Calculated properties

[transition-state theory on ωB97M-V//r2SCAN+rVV10] amorphous Si₃N₄ surface with 4.3 NH₂ nm⁻² and 4.3 NH nm⁻², MoO2Cl2 adsorbed on a full inhibitor layer of methanesulfonic acid (bound by MeSO3H + NH2* → CH3SO3* + NH3; 3.4 per nm²), less one molecule per cell,, simulation cell cross-section 1.16 nm² (remark: not checked against measurements; one patch of a glass that a learned potential made; the slab has a lower form; with estimated vibrations): Arrhenius Ea for molecular desorption at 400 °C = 1.08 eV, log10 of the molecular desorption rate constant in s⁻¹ at 250 °C = 7.8, log10 of the molecular desorption rate constant in s⁻¹ at 400 °C = 10.1, log10 of the molecular desorption rate constant in s⁻¹ at 550 °C = 11.6
[r2SCAN+rVV10] bare TiN(100), Ga atom (bonded to 3 C, and to N of the surface) of intact adsorbed GaEt3, coverage 0.86 per nm²: shortest Ga-C bond distance = 2.00 Å, length of the longest gallium–carbon bond = 2.04 Å, bond length between adsorbate Ga and surface N = 2.11 Å, vertical position with respect to the top non-H surface atom prior to adsorption = 2.2 Å
[HSE06-D3//r2SCAN+rVV10] AlMe3 adsorbed on Ge(100)-(2×1), with one SH and one H on each dimer, and every SH on the same side of the row, coverage 0.78 × 10¹⁴ cm⁻², molecular state (remark: not checked against measurements; counts from the monomer, though the vapour can be largely dimers; at best metastable, as a reacted form is lower in r2SCAN+rVV10): adsorption energy, defined as E(adsorbate/surface) − E(surface) − E(free adsorbate) = -0.87 eV
[LAK on r2SCAN geometries] amorphous indium-gallium oxide (1:2 In:Ga), O atom (bonded to 2 In and 2 Ga; 3.73 Å from the defect) at an O vacancy (charge 0; the missing O was bonded to 4 In; nearest metals In at 1.9 Å, In at 2.1 Å, In at 2.2 Å, Ga at 3.3 Å and In at 3.6 Å) (remark: such values missed their lab check; a learned potential made the glass): C_Q(¹⁷O) = 3.06 MHz
[LAK on r2SCAN geometries] amorphous In-Ga-Zn oxide (In:Ga:Zn = 5:1:6), Zn atom (bonded to 4 O; 2.53 Å from the defect) at interstitial H (charge +1; as a hydroxyl; nearest metals Zn at 2.4 Å, Zn at 2.5 Å, In at 2.5 Å, Zn at 2.5 Å and Ga at 2.6 Å) (remark: such values missed their lab check; a learned potential made the glass; the sign means little, as η is near 1): nuclear quadrupole coupling constant C_Q of ⁶⁷Zn = 9.2 MHz
[r²SCAN] an O vacancy with added F near the interface of amorphous SiO2 on amorphous InGaZnO4 (model 2), 5.7 Å into the amorphous SiO2 from interface 1 (remark: one site in one model; shallow levels aren't counted): stable charge state across the a-InGaZnO₄ band gap = 1 e
[r²SCAN] HfN (space group Fm3̄m, #225): clamped-ion B under isotropic strain = 291 GPa
[PBEsol ΔSCF on r2SCAN+rVV10 geometries] Ru(0001), with a quarter layer of O in hcp hollows (2×2), surface Ru atom (bonded to O and 9 Ru, and to S of the adsorbate; 1.1 Å below the adsorbate-free surface's top heavy atom; one of 3 alike) beside reacted COS (split into CO (on Ru) and S (on Ru)), coverage 0.99 per nm² (remark: its lab check passed, but had no case like this; other products may be lower): Ru 3d5/2 core-level binding energy (CLBE, Fermi-level reference, aligned to one measured peak) = 280.19 eV, Ru 3d5/2 BE shift from the substrate signal = 0.20 eV
[r²SCAN] AuAl₂ (space group Fm3̄m, #225), Cl interstitial defect, preferred site, Cl with 4 Al and 1 Au as neighbors, host Au displaced from regular lattice positions (remark: rough, from a coarse k-mesh): defect relaxation volume = 24.3 Å3
[PBEsol (partly with r2SCAN force constants) + T-matrix and Boltzmann transport] corundum (Al₂O₃), substitutional Ga on the Al site, 1×10²⁰ cm⁻³ defects in the -2 charge state, Ga displaced from the lattice site on relaxation, without phonon–carrier scattering (remark: the same calculation in r2SCAN missed its lab check on dopants that give free carriers; the defect's scattering is probably a little low): mean phonon-defect scattering rate τ⁻¹ at a frequency of 2 THz = 2.2 ns⁻¹, mean phonon-defect scattering rate τ⁻¹ at a frequency of 3 THz = 170 ns⁻¹, mean phonon-defect scattering rate τ⁻¹ at a frequency of 4 THz = 150 ns⁻¹, mean phonon-defect scattering rate τ⁻¹ at a frequency of 6 THz = 160 ns⁻¹, mean phonon-defect scattering rate τ⁻¹ at a frequency of 8 THz = 190 ns⁻¹, mean phonon-defect scattering rate τ⁻¹ at a frequency of 12 THz = 240 ns⁻¹
[ωB97M-V//r2SCAN+rVV10] LaCl₃(101̄0) facet, reaction La(NH3)* + NH3(g) → La(NH3)2* at a top La atom (originally bonded to 8 Cl), 1.96 nm^2 surface supercell (remark: not checked against measurements; a state may be metastable): reaction energy of the ligand's uptake = -0.60 eV
[vdW-DF2] SiMe2(NMe2)2 adsorbed on bare W(110), coverage 0.88 per nm², reacted: split into SiC5H15N2 (on W) and CH3 (on W), 1 Si-C bond opened (remark: the same calculation in r2SCAN+rVV10 missed its lab check; other products may be lower): energy of reactive adsorption from the gas phase, negative for exothermic adsorption = -1.11 eV
[GGA-PBEsol] Mo (space group Im3̄m, #229), substitutional Ti on the Mo site at the 1/2⟨111⟩ edge dislocation, b = 1/2⟨111⟩, ξ ∥ ⟨112⟩, (110) glide plane, defect repeated periodically every 7.7 Å along the line (remark: the same calculation in r2SCAN missed its lab check in other metals): Eb to the dislocation, positive if attractive = 0.10 eV
[HSE] zinc blende Si₀.₅Ge₀.₅, P-H pair (P_Si–Hᵢ), an ordered alloy, charge +1, spin 1/2, about C3v symmetry, nucleus: Ge with 4 Si at 2.39 to 2.40 Å, 8.27 Å from the atom with the most spin, mean of 3 alike (remark: this charge is never the stable one; the isotropic part lacks core polarization): smallest-magnitude principal value of the ⁷³Ge hyperfine tensor = -5.44 MHz, intermediate-magnitude principal value of the ⁷³Ge hyperfine tensor = -5.51 MHz, germanium-73 hyperfine interaction along the principal axis of strongest coupling = -6.25 MHz
[HSE] N vacancy near the interface of Si₃N₄ on the polar faces of Al₀.₂₅Ga₀.₇₅N, a-Si₃N₄/Al₀.₂₅Ga₀.₇₅N(0001̄) N-face, interface 2, 4.0 Å into the a-Si₃N₄, site bonded to 3 Si (remark: one site in one model; not converged with the cell's size; this method missed its lab check; includes rebonding): mass-weighted atomic displacement on charge capture or emission, ΔQ (+3/+1) = 11.8 amu^½ Å
[r2SCAN+rVV10] perovskite SrTiO3, (111) film at +2% biaxial strain, space group Cc (remark: not checked against measurements; functionals give different space groups): average bond length at the Sr sites = 2.762 Å, shortest Sr bond length = 2.627 Å, effective coordination number (ECoN) of Sr = 11.4, largest strontium shift from the ideal position = 0.11 Å, average bond length at the Ti sites = 1.952 Å, shortest Ti bond length = 1.879 Å